According to mBEEF, cubic MnZn<sub>12</sub> intermetallic (Im-3) has a calculated band gap of 0.00 eV.
At the PET-OMAD-S (machine-learned potential) level, orthorhombic Si<sub>2</sub>GeSn (Pmm2) (biaxially strained by +4.5% in the (001) plane) shows an energy relative to the unstrained cell of 27.61 meV/atom and a mean in-plane stress, positive in tension of 3.897 GPa.
According to HSE12s, tetragonal CoAu<sub>7</sub> intermetallic (I4/mmm) has a calculated band gap of 0.00 eV.
According to SevenNet-0 (machine-learned potential), orthorhombic lithium copper nitride (LiCuN) (Pmn2<sub>1</sub>) (remark: doubtful: it relaxed to a cell whose proportions differ from the given one's by over 8%) has an energy of formation of -0.02 eV/atom.
According to MACE-MPA-0 (machine-learned potential), double perovskite RuLuBa<sub>2</sub>O<sub>6</sub> (initial space group R-3) (remark: not the ground state) has an energy of formation of -2.63 eV/atom.
At the PBEsol level, trigonal cesium mercury scandium fluoride (CsHgScF<sub>6</sub>) (P312) (at the lattice parameters of CsHgGaF<sub>6</sub>) (remark: doubtful: two programs disagree under PBEsol) shows a hole mass (harmonic mean over directions) of 6.626 m_e.
According to PBEsol, tetragonal Mn<sub>2</sub>LaGeSi (I4mm) (biaxially strained by +0.5% in the (001) plane) has a strain normal to the (001) plane of -0.538 %.
According to optPBE-vdW, Pt2Al (Pnma) (+2.4% biaxial strain in the (010) plane, other dimensions held) has a density of states within about 0.4 eV of the Fermi level of 0.378 states/eV per atom.
At the HSE06+D3 level, triclinic H<sub>3</sub>Se<sub>2</sub> (P1) (pressure: 4 GPa) shows a mean electron mass of 0.31 m_e.
At the vdW-DF-C09 level, GaAlTe2 (P-6m2) shows a volume of 30.3 Å³/atom.
At the TASK level, tetragonal SnSiP<sub>2</sub> (I-42d) shows a density of states within about 0.2 eV of the Fermi level of 0.082 states/eV per atom.
At the mTASK level, tetragonal hafnium vanadium tungsten oxide (HfV<sub>2</sub>WO<sub>10</sub>) (P4) (remark: doubtful: the cell's symmetry or starting geometry may have kept it from a lower structure) shows a calculated band gap of 1.53 eV.
At the r²SCAN level, orthorhombic ZrIrCo intermetallic (Imma) (biaxially strained by -1% in the (010) plane) shows a density of states within about 0.2 eV of the Fermi level of 1.083 states/eV per atom, an energy relative to the unstrained cell of 4.380 meV/atom and a mean in-plane stress, positive in tension of -4.590 GPa.
In experiments on NbO2 (I41/a), the density is 5.9 g/cm³ (X-ray). At the r2SCAN+D3(BJ) level, hexagonal niobium dioxide (NbO<sub>2</sub>) (P6<sub>3</sub>/mmc) shows a density of 5.647 g/cm³, a mean distance to the nearest neighbour of 2.068 Å, a lattice constant a of 3.006 Å, a lattice constant c of 18.77 Å and a mean distance from the O site to its 3 nearest neighbours of 2.068 Å.
According to HSE06, tetragonal MnLi<sub>2</sub>SiSe<sub>4</sub> (I-42m) (biaxially strained by +2.25% in the (001) plane) has a net moment of 0.62 μB/atom.
At the HSE06 level, monoclinic SnGeSeTe (Pm) (biaxially strained by +1.5% in the (001) plane) shows a calculated band gap of 1.03 eV.